LiTmSiO$_4$ (space group Pnma); r2SCAN; electron m* (∥ a): 0.52 m_0; electron m* (∥ b): 0.54 m_0; m$_e$*[001]: 0.56 m_0
Tl3MgHg2F9 (space group P-3m1); r2SCAN; electron eff. mass (ab plane): 2.6 m_0; m$_e$*[001]: 1.8 m_0